We ran HSE06 on r2SCAN geometries on an In atom (neighbours O at 2.07, 2.14, 2.18, 2.20, 2.32 and 2.52 Å; nearest metal Ga at 3.00 Å; 4.19 Å from the defect) at an O vacancy (charge +1; the missing O was bonded to 1 In and 3 Ga; nearest metals In at 2.0 Å, Ga at 2.1 Å, Ga at 2.2 Å, Ga at 2.4 Å and Ga at 3.1 Å) in amorphous In-Ga oxide (In:Ga = 1:2) (remark: not checked against measurements; a learned potential made the glass; this method's Ga and In couplings were 30 to 70% too small in two measured radicals; the isotropic part lacks core polarization; this form is never the stable one in HSE06) and found that its A_iso(¹¹⁵In) is 94.0 MHz, its smallest-magnitude eigenvalue of the In-115 hyperfine matrix is 91.0 MHz, its second-strongest principal hyperfine coupling to the indium-115 nucleus is 92.0 MHz and its ¹¹⁵In hyperfine interaction along the principal axis of strongest coupling is 99.0 MHz.
We ran r2SCAN on an In atom (neighbours O at 2.09, 2.13, 2.13, 2.14 and 2.18 Å; nearest metal Zn at 3.02 Å; 2.79 Å from the defect) at interstitial H (charge 0; as H on metal; nearest metals Zn at 1.7 Å, In at 2.0 Å, Zn at 2.7 Å, In at 2.8 Å and Zn at 3.2 Å) in a-InGaZnO (In:Ga:Zn = 1:1:4) (remark: a learned potential made the glass; the structure isn't a minimum in HSE06; this method's Ga and In couplings were 30 to 70% too small in two measured radicals; the isotropic part lacks core polarization; this form is never the stable one in HSE06) and found that its A_iso(¹¹⁵In) is -44.6 MHz, its smallest-magnitude eigenvalue of the In-115 hyperfine matrix is -43.4 MHz, its second-strongest principal hyperfine coupling to the indium-115 nucleus is -45.1 MHz and its ¹¹⁵In hyperfine interaction along the principal axis of strongest coupling is -45.4 MHz.
When an In atom (neighbours O at 2.10, 2.17, 2.21, 2.23, 2.28 and 2.31 Å; H at 2.30 Å; nearest metal Zn at 3.03 Å; 2.3 Å from the defect) at interstitial H (charge 0; as H on metal; nearest metals Zn at 1.7 Å, Zn at 1.8 Å, In at 2.3 Å, In at 2.7 Å and Zn at 3.5 Å) in amorphous In-Zn mixed oxide with a molar In-to-Zn ratio of 1:2 is calculated with r2SCAN (remark: a learned potential made the glass; this method's Ga and In couplings were 30 to 70% too small in two measured radicals; the isotropic part lacks core polarization; this form is never the stable one in HSE06), the A_iso(¹¹⁵In) is -85.0 MHz, the smallest-magnitude eigenvalue of the In-115 hyperfine matrix is -80.0 MHz, the second-strongest principal hyperfine coupling to the indium-115 nucleus is -86.0 MHz and the ¹¹⁵In hyperfine interaction along the principal axis of strongest coupling is -88.0 MHz.
When an In atom (neighbours O at 2.03, 2.08, 2.13, 2.18 and 2.30 Å; nearest metal Ga at 2.95 Å; 4.71 Å from the defect) at an O vacancy (charge +1; the missing O was bonded to 1 In, 1 Ga and 1 Zn; nearest metals Ga at 1.7 Å, In at 2.0 Å, Zn at 2.3 Å, In at 3.2 Å and Zn at 3.4 Å) in a-InGaZnO (In:Ga:Zn = 4:2:3) is calculated with r2SCAN (remark: not checked against measurements; a learned potential made the glass; this method's Ga and In couplings were 30 to 70% too small in two measured radicals; the isotropic part lacks core polarization; this form is never the stable one in HSE06), the A_iso(¹¹⁵In) is 31.6 MHz, the smallest-magnitude eigenvalue of the In-115 hyperfine matrix is 28.4 MHz, the second-strongest principal hyperfine coupling to the indium-115 nucleus is 28.9 MHz and the ¹¹⁵In hyperfine interaction along the principal axis of strongest coupling is 37.5 MHz.
We ran LAK on r2SCAN geometries on an In atom (neighbours O at 2.13, 2.17, 2.18, 2.21, 2.21 and 2.24 Å; nearest metal Zn at 2.96 Å; 4.85 Å from the defect) at an O vacancy (charge +1; the missing O was bonded to 1 In and 3 Zn; nearest metals In at 2.2 Å, Zn at 2.2 Å, Zn at 2.3 Å, Zn at 2.5 Å and Zn at 3.7 Å) in amorphous In-Ga-Zn oxide (In:Ga:Zn = 2:1:2) (remark: not checked against measurements; a learned potential made the glass; it may ionize in a larger cell; the isotropic part lacks core polarization; this form is never the stable one in HSE06) and found that its A_iso(¹¹⁵In) is 101 MHz, its smallest-magnitude eigenvalue of the In-115 hyperfine matrix is 100 MHz, its second-strongest principal hyperfine coupling to the indium-115 nucleus is 101 MHz and its ¹¹⁵In hyperfine interaction along the principal axis of strongest coupling is 102 MHz.
We ran r2SCAN on an In atom (neighbours O at 2.16, 2.18, 2.18, 2.24, 2.24 and 2.26 Å; nearest metal Ga at 2.97 Å; 2.87 Å from the defect) at interstitial H (charge 0; as H on metal; nearest metals Zn at 1.8 Å, Zn at 2.4 Å, Ga at 2.4 Å, In at 2.5 Å and In at 2.9 Å) in amorphous form of InGaZnO4 (remark: a learned potential made the glass; this method's Ga and In couplings were 30 to 70% too small in two measured radicals; the isotropic part lacks core polarization; this form is never the stable one in HSE06) and found that its A_iso(¹¹⁵In) is -37.0 MHz, its smallest-magnitude eigenvalue of the In-115 hyperfine matrix is -36.6 MHz, its second-strongest principal hyperfine coupling to the indium-115 nucleus is -37.0 MHz and its ¹¹⁵In hyperfine interaction along the principal axis of strongest coupling is -37.4 MHz.
When an In atom (neighbours O at 2.13, 2.17, 2.23, 2.25, 2.27 and 2.29 Å; nearest metal Ga at 3.16 Å; 5.07 Å from the defect) at an O vacancy (charge +1; the missing O was bonded to 1 In, 2 Ga and 1 Zn; nearest metals In at 2.0 Å, Ga at 2.0 Å, Zn at 2.5 Å, Ga at 2.5 Å and Ga at 3.5 Å) in a-InGaZnO (In:Ga:Zn = 3:2:1) is calculated with HSE06 on r2SCAN geometries (remark: not checked against measurements; a learned potential made the glass; this method's Ga and In couplings were 30 to 70% too small in two measured radicals; the isotropic part lacks core polarization; this form is never the stable one in HSE06), the A_iso(¹¹⁵In) is 30.5 MHz, the smallest-magnitude eigenvalue of the In-115 hyperfine matrix is 29.4 MHz, the second-strongest principal hyperfine coupling to the indium-115 nucleus is 29.7 MHz and the ¹¹⁵In hyperfine interaction along the principal axis of strongest coupling is 32.5 MHz.
We ran LAK on r2SCAN geometries on an In atom (neighbours O at 2.06, 2.10, 2.11, 2.12 and 2.17 Å; nearest metal Zn at 3.05 Å; 4.15 Å from the defect) at an O vacancy holding two H (charge +1; as two H on metals; the missing O was bonded to 3 In and 1 Zn; nearest metals In at 2.2 Å, In at 2.2 Å, In at 2.5 Å, Zn at 2.6 Å and In at 3.3 Å) in amorphous In-Zn oxide (In:Zn = 2:1) (remark: a learned potential made the glass; the structure isn't a minimum in HSE06; the isotropic part lacks core polarization; this form is never the stable one in HSE06) and found that its A_iso(¹¹⁵In) is -58.4 MHz, its smallest-magnitude eigenvalue of the In-115 hyperfine matrix is -56.3 MHz, its second-strongest principal hyperfine coupling to the indium-115 nucleus is -59.2 MHz and its ¹¹⁵In hyperfine interaction along the principal axis of strongest coupling is -59.8 MHz.
We ran LAK on r2SCAN geometries on an In atom (neighbours O at 2.17, 2.18, 2.20, 2.24 and 2.26 Å; nearest metal In at 3.17 Å; 1.98 Å from the defect) at an O vacancy (charge +1; the missing O was bonded to 3 In; nearest metals In at 1.9 Å, In at 2.0 Å, In at 2.9 Å, In at 3.6 Å and In at 3.7 Å) in amorphous form of In2O3 (remark: not checked against measurements; a learned potential made the glass; it may ionize in a larger cell; the isotropic part lacks core polarization; this form is never the stable one in HSE06) and found that its A_iso(¹¹⁵In) is 1306 MHz, its smallest-magnitude eigenvalue of the In-115 hyperfine matrix is 1263 MHz, its second-strongest principal hyperfine coupling to the indium-115 nucleus is 1267 MHz and its ¹¹⁵In hyperfine interaction along the principal axis of strongest coupling is 1388 MHz.
We ran r2SCAN on an In atom (neighbours O at 2.08, 2.13, 2.16, 2.22 and 2.22 Å; nearest metal Zn at 3.22 Å; 2.46 Å from the defect) at an O vacancy (charge +1; the missing O was bonded to 2 In and 1 Ga; nearest metals Ga at 1.8 Å, In at 2.5 Å, In at 2.5 Å, Zn at 2.9 Å and Ga at 3.0 Å) in a-InGaZnO (In:Ga:Zn = 2:3:1) (remark: not checked against measurements; a learned potential made the glass; it may ionize in a larger cell; this method's Ga and In couplings were 30 to 70% too small in two measured radicals; the isotropic part lacks core polarization; this form is never the stable one in HSE06) and found that its A_iso(¹¹⁵In) is 403 MHz, its smallest-magnitude eigenvalue of the In-115 hyperfine matrix is 394 MHz, its second-strongest principal hyperfine coupling to the indium-115 nucleus is 395 MHz and its ¹¹⁵In hyperfine interaction along the principal axis of strongest coupling is 421 MHz.
When an In atom (neighbours O at 2.14, 2.24, 2.25, 2.28, 2.28 and 2.30 Å; nearest metal In at 3.33 Å; 5.19 Å from the defect) at an O vacancy holding one H (charge 0; as H on metal; the missing O was bonded to 2 Ga and 1 Zn; nearest metals Ga at 1.8 Å, Ga at 1.9 Å, Zn at 2.6 Å, Ga at 3.5 Å and Zn at 3.6 Å) in a-InGaZnO (In:Ga:Zn = 1:3:2) is calculated with LAK on r2SCAN geometries (remark: not checked against measurements; a learned potential made the glass; the isotropic part lacks core polarization; this form is never the stable one in HSE06), the A_iso(¹¹⁵In) is 42.7 MHz, the smallest-magnitude eigenvalue of the In-115 hyperfine matrix is 42.0 MHz, the second-strongest principal hyperfine coupling to the indium-115 nucleus is 42.1 MHz and the ¹¹⁵In hyperfine interaction along the principal axis of strongest coupling is 43.9 MHz.
When an In atom (neighbours O at 2.09, 2.09, 2.12, 2.21 and 2.30 Å; nearest metal Ga at 3.11 Å; 4.92 Å from the defect) at an O vacancy (charge +1; the missing O was bonded to 3 Ga and 1 Zn; nearest metals Ga at 1.7 Å, Ga at 2.0 Å, Ga at 2.4 Å, Zn at 2.6 Å and Ga at 3.6 Å) in a-InGaZnO (In:Ga:Zn = 1:4:1) is calculated with HSE06 on r2SCAN geometries (remark: not checked against measurements; a learned potential made the glass; this method's Ga and In couplings were 30 to 70% too small in two measured radicals; the isotropic part lacks core polarization; this form is never the stable one in HSE06), the A_iso(¹¹⁵In) is 123 MHz, the smallest-magnitude eigenvalue of the In-115 hyperfine matrix is 121 MHz, the second-strongest principal hyperfine coupling to the indium-115 nucleus is 121 MHz and the ¹¹⁵In hyperfine interaction along the principal axis of strongest coupling is 128 MHz.
We ran HSE06 on r2SCAN geometries on an In atom (neighbours O at 2.11, 2.19, 2.21, 2.25, 2.34 and 2.42 Å; nearest metal Ga at 3.03 Å; 4.7 Å from the defect) at an O vacancy (charge +1; the missing O was bonded to 2 In, 1 Ga and 1 Zn; nearest metals Ga at 1.8 Å, Zn at 2.0 Å, In at 2.5 Å, In at 3.0 Å and Ga at 3.5 Å) in a-InGaZnO (In:Ga:Zn = 5:1:3) (remark: not checked against measurements; a learned potential made the glass; this method's Ga and In couplings were 30 to 70% too small in two measured radicals; the isotropic part lacks core polarization; this form is never the stable one in HSE06) and found that its A_iso(¹¹⁵In) is 32.7 MHz, its smallest-magnitude eigenvalue of the In-115 hyperfine matrix is 31.8 MHz, its second-strongest principal hyperfine coupling to the indium-115 nucleus is 32.5 MHz and its ¹¹⁵In hyperfine interaction along the principal axis of strongest coupling is 33.9 MHz.
When an In atom (neighbours O at 2.06, 2.12, 2.16, 2.17, 2.27 and 2.36 Å; nearest metal Ga at 3.06 Å; 4.3 Å from the defect) at an O vacancy holding one H (charge 0; as H on metal; the missing O was bonded to 1 In and 2 Ga; nearest metals Ga at 1.8 Å, In at 2.1 Å, Ga at 2.7 Å, Ga at 3.5 Å and Ga at 3.6 Å) in amorphous In-Ga mixed oxide with a molar In-to-Ga ratio of 1:5 is calculated with HSE06 on r2SCAN geometries (remark: not checked against measurements; a learned potential made the glass; it may ionize in a larger cell; this method's Ga and In couplings were 30 to 70% too small in two measured radicals; the isotropic part lacks core polarization; this form is never the stable one in HSE06), the A_iso(¹¹⁵In) is 146 MHz, the smallest-magnitude eigenvalue of the In-115 hyperfine matrix is 145 MHz, the second-strongest principal hyperfine coupling to the indium-115 nucleus is 145 MHz and the ¹¹⁵In hyperfine interaction along the principal axis of strongest coupling is 149 MHz.
When an In atom (neighbours O at 2.07, 2.08, 2.15 and 2.18 Å; nearest metal In at 3.16 Å; 1.89 Å from the defect) with the most spin in its sphere at an O vacancy holding one H (charge 0; as H on metal; the missing O was bonded to 3 In and 1 Ga; nearest metals In at 1.8 Å, In at 1.9 Å, In at 2.5 Å, In at 3.3 Å and In at 3.4 Å) in a-InGaZnO (In:Ga:Zn = 4:1:1) is calculated with HSE06 on r2SCAN geometries (remark: not checked against measurements; a learned potential made the glass; it may ionize in a larger cell; this method's Ga and In couplings were 30 to 70% too small in two measured radicals; the isotropic part lacks core polarization; this form is never the stable one in HSE06), the A_iso(¹¹⁵In) is 1840 MHz, the smallest-magnitude eigenvalue of the In-115 hyperfine matrix is 1779 MHz, the second-strongest principal hyperfine coupling to the indium-115 nucleus is 1784 MHz and the ¹¹⁵In hyperfine interaction along the principal axis of strongest coupling is 1957 MHz.
When an In atom (neighbours O at 2.05, 2.24, 2.26, 2.29 and 2.57 Å; nearest metal Ga at 2.90 Å; 1.96 Å from the defect) with the most spin in its sphere at an O vacancy (charge +1; the missing O was bonded to 3 In; nearest metals In at 2.0 Å, In at 2.2 Å, In at 2.8 Å, Ga at 3.3 Å and Ga at 3.9 Å) in a-InGaZnO (In:Ga:Zn = 1:2:1) is calculated with HSE06 on r2SCAN geometries (remark: not checked against measurements; a learned potential made the glass; this method's Ga and In couplings were 30 to 70% too small in two measured radicals; the isotropic part lacks core polarization; this form is never the stable one in HSE06), the A_iso(¹¹⁵In) is 3122 MHz, the smallest-magnitude eigenvalue of the In-115 hyperfine matrix is 3052 MHz, the second-strongest principal hyperfine coupling to the indium-115 nucleus is 3059 MHz and the ¹¹⁵In hyperfine interaction along the principal axis of strongest coupling is 3257 MHz.
We ran LAK on r2SCAN geometries on an In atom (neighbours O at 2.07, 2.11, 2.23, 2.26 and 2.30 Å; nearest metal Ga at 3.14 Å; 4.44 Å from the defect) at an O vacancy (charge +1; the missing O was bonded to 1 In and 2 Ga; nearest metals Ga at 2.0 Å, In at 2.1 Å, Ga at 2.6 Å, Ga at 2.9 Å and In at 3.6 Å) in amorphous In-Ga oxide (In:Ga = 2:1) (remark: not checked against measurements; a learned potential made the glass; the structure isn't a minimum in HSE06; it may ionize in a larger cell; the isotropic part lacks core polarization; this form is never the stable one in HSE06) and found that its A_iso(¹¹⁵In) is 425 MHz, its smallest-magnitude eigenvalue of the In-115 hyperfine matrix is 420 MHz, its second-strongest principal hyperfine coupling to the indium-115 nucleus is 420 MHz and its ¹¹⁵In hyperfine interaction along the principal axis of strongest coupling is 435 MHz.
We ran LAK on r2SCAN geometries on an In atom (neighbours O at 2.05, 2.08, 2.14, 2.15 and 2.44 Å; nearest metal In at 3.19 Å; 3.5 Å from the defect) at an O vacancy (charge +1; the missing O was bonded to 1 In and 2 Ga; nearest metals Ga at 1.7 Å, Ga at 2.0 Å, In at 2.3 Å, In at 3.5 Å and In at 3.5 Å) in amorphous In-Ga mixed oxide with a molar In-to-Ga ratio of 1:1 (remark: not checked against measurements; a learned potential made the glass; the isotropic part lacks core polarization; this form is never the stable one in HSE06) and found that its A_iso(¹¹⁵In) is 55.1 MHz, its smallest-magnitude eigenvalue of the In-115 hyperfine matrix is 53.1 MHz, its second-strongest principal hyperfine coupling to the indium-115 nucleus is 53.5 MHz and its ¹¹⁵In hyperfine interaction along the principal axis of strongest coupling is 58.7 MHz.
We ran HSE06 on r2SCAN geometries on an In atom (neighbours O at 2.09, 2.11, 2.18 and 2.53 Å; nearest metal Zn at 3.16 Å; 2.14 Å from the defect) with the most spin in its sphere at an O vacancy (charge +1; the missing O was bonded to 3 In and 1 Zn; nearest metals In at 2.1 Å, In at 2.5 Å, Zn at 2.6 Å, In at 2.9 Å and Zn at 3.4 Å) in amorphous In-Zn oxide (In:Zn = 1:1) (remark: not checked against measurements; a learned potential made the glass; it may ionize in a larger cell; this method's Ga and In couplings were 30 to 70% too small in two measured radicals; the isotropic part lacks core polarization; this form is never the stable one in HSE06) and found that its A_iso(¹¹⁵In) is 4307 MHz, its smallest-magnitude eigenvalue of the In-115 hyperfine matrix is 4227 MHz, its second-strongest principal hyperfine coupling to the indium-115 nucleus is 4232 MHz and its ¹¹⁵In hyperfine interaction along the principal axis of strongest coupling is 4463 MHz.
We ran HSE06 on r2SCAN geometries on an In atom (neighbours O at 2.09, 2.09, 2.20, 2.21, 2.24 and 2.33 Å; nearest metal Ga at 3.07 Å; 4.95 Å from the defect) at an O vacancy (charge +1; the missing O was bonded to 1 Ga and 2 Zn; nearest metals Zn at 1.6 Å, Ga at 1.8 Å, Zn at 2.4 Å, Zn at 2.6 Å and Ga at 2.8 Å) in amorphous In-Ga-Zn oxide (In:Ga:Zn = 1:3:6) (remark: not checked against measurements; a learned potential made the glass; this method's Ga and In couplings were 30 to 70% too small in two measured radicals; the isotropic part lacks core polarization; this form is never the stable one in HSE06) and found that its A_iso(¹¹⁵In) is 27.6 MHz, its smallest-magnitude eigenvalue of the In-115 hyperfine matrix is 26.0 MHz, its second-strongest principal hyperfine coupling to the indium-115 nucleus is 26.2 MHz and its ¹¹⁵In hyperfine interaction along the principal axis of strongest coupling is 30.6 MHz.
When an In atom (neighbours O at 2.13, 2.14, 2.15, 2.16 and 2.18 Å; nearest metal Zn at 2.92 Å; 4.47 Å from the defect) at interstitial H (charge 0; as H on metal; nearest metals Zn at 1.8 Å, In at 2.0 Å, Zn at 2.8 Å, Zn at 2.9 Å and Zn at 3.0 Å) in amorphous In-Zn mixed oxide with a molar In-to-Zn ratio of 1:5 is calculated with HSE06 on r2SCAN geometries (remark: a learned potential made the glass; the structure isn't a minimum in HSE06; this method's Ga and In couplings were 30 to 70% too small in two measured radicals; the isotropic part lacks core polarization; this form is never the stable one in HSE06), the A_iso(¹¹⁵In) is -18.4 MHz, the smallest-magnitude eigenvalue of the In-115 hyperfine matrix is -15.9 MHz, the second-strongest principal hyperfine coupling to the indium-115 nucleus is -19.5 MHz and the ¹¹⁵In hyperfine interaction along the principal axis of strongest coupling is -19.7 MHz.
When an In atom (neighbours O at 2.04, 2.11, 2.13, 2.16 and 2.21 Å; nearest metal Ga at 2.99 Å; 4.44 Å from the defect) at an O vacancy (charge +1; the missing O was bonded to 2 Ga and 1 Zn; nearest metals Ga at 1.6 Å, Ga at 2.0 Å, Zn at 2.3 Å, Zn at 3.5 Å and Ga at 3.6 Å) in amorphous In-Ga-Zn oxide (In:Ga:Zn = 1:1:2) is calculated with LAK on r2SCAN geometries (remark: not checked against measurements; a learned potential made the glass; the isotropic part lacks core polarization; this form is never the stable one in HSE06), the A_iso(¹¹⁵In) is 48.0 MHz, the smallest-magnitude eigenvalue of the In-115 hyperfine matrix is 46.6 MHz, the second-strongest principal hyperfine coupling to the indium-115 nucleus is 47.2 MHz and the ¹¹⁵In hyperfine interaction along the principal axis of strongest coupling is 50.2 MHz.
When an In atom (neighbours O at 2.01, 2.07, 2.08 and 2.13 Å; nearest metal In at 3.19 Å; 2.87 Å from the defect) at an O vacancy (charge +1; the missing O was bonded to 3 In and 1 Zn; nearest metals In at 1.7 Å, Zn at 2.4 Å, In at 2.7 Å, In at 2.9 Å and In at 2.9 Å) in amorphous In-Zn oxide (In:Zn = 5:1) is calculated with r2SCAN (remark: not checked against measurements; a learned potential made the glass; it may ionize in a larger cell; this method's Ga and In couplings were 30 to 70% too small in two measured radicals; the isotropic part lacks core polarization; this form is never the stable one in HSE06), the A_iso(¹¹⁵In) is 190 MHz, the smallest-magnitude eigenvalue of the In-115 hyperfine matrix is 189 MHz, the second-strongest principal hyperfine coupling to the indium-115 nucleus is 190 MHz and the ¹¹⁵In hyperfine interaction along the principal axis of strongest coupling is 192 MHz.
We ran r2SCAN on an In atom (neighbours O at 2.04, 2.08, 2.08 and 2.14 Å; nearest metal In at 3.24 Å; 4.4 Å from the defect) at an O vacancy (charge +1; the missing O was bonded to 1 In, 1 Ga and 2 Zn; nearest metals In at 1.8 Å, Zn at 2.2 Å, Zn at 2.6 Å, Ga at 3.0 Å and Ga at 3.6 Å) in a-InGaZnO (In:Ga:Zn = 3:1:2) (remark: not checked against measurements; a learned potential made the glass; this method's Ga and In couplings were 30 to 70% too small in two measured radicals; the isotropic part lacks core polarization; this form is never the stable one in HSE06) and found that its A_iso(¹¹⁵In) is 76.7 MHz, its smallest-magnitude eigenvalue of the In-115 hyperfine matrix is 74.7 MHz, its second-strongest principal hyperfine coupling to the indium-115 nucleus is 75.2 MHz and its ¹¹⁵In hyperfine interaction along the principal axis of strongest coupling is 80.1 MHz.